DFT results

We ran HSE06 hybrid DFT on AlInBeTe4 (I-4, No. 82) and found that its magnetic moment is 0.00 μB/atom.
We ran r²SCAN+rVV10 on Cs2KZn3As3 (P-62m) and found that its magnetic moment is 0.00 μB/atom.
When ZrPH (P63/mmc, No. 194) is calculated with DFT (PBE), the volume is 13.0 Å³/atom.
We ran HSE06 hybrid DFT on NbPS (Immm, No. 71) and found that its magnetic moment is 0.00 μB/atom.
We ran r2SCAN meta-GGA on InPtGd (Pnma, No. 62) and found that its largest atomic moment is 7.08 μB, its magnetisation is 1.27 T, its size of the spin polarisation at Fermi level is 28 % and its lead of parallel spins over the best other order is 3 meV per magnetic atom.
When Cd4NiCa5 (P-1, No. 2) is calculated with r2SCAN meta-GGA, the calculated band gap is 0.00 eV.
Measurements on CsLuO2 (phase not stated) find a density of 7.8 g/cm³. We ran r2SCAN meta-GGA on CsLuO2 (R-3m) and found that its density is 7.93 g/cm³, its energy above competing phases is 0 meV/atom and its cohesive energy is 5.50 eV/atom.
When Cu2LaGe2 (I4/mmm, No. 139) is calculated with r2SCAN meta-GGA, the calculated band gap is 0.00 eV.
When EuCN2 (I4/mcm, No. 140) is calculated with r²SCAN+rVV10, the magnetic moment is 1.75 μB/atom.
We ran r²SCAN+U on CuCoMnF6 (C2) and found that its density is 4.56 g/cm³ and its energy above competing phases is 54 meV/atom.
When NiMnO5P (C2/c, No. 15) is calculated with r2SCAN meta-GGA, the calculated band gap is 0.55 eV.
We ran r²SCANh on AlCuLi4Se4 (I222, No. 23) and found that its calculated least direct gap is 3.48 eV, its density is 3.85 g/cm³ and its energy above competing phases is 66 meV/atom.
We ran r²SCAN+rVV10 on TaInS2 (P-6m2, No. 187) and found that its density is 7.47 g/cm³, its energy above competing phases is 42 meV/atom, its cohesive energy is 5.27 eV/atom and its states at Fermi level is 0.41 per eV per atom.
We ran LAK on KAlSi (Pnma) and found that its formation energy is -0.03 eV/atom.
When AuTa (P4/nmm, No. 129) is calculated with DFT (PBE), the formation energy is -0.07 eV/atom.
In the lab, SrBr2 (P4/n) shows a formation enthalpy of -717.6 kJ/mol (298 K). When SrBr2 (P-3m1) is calculated with DFT (PBE), the formation energy is -2.14 eV/atom.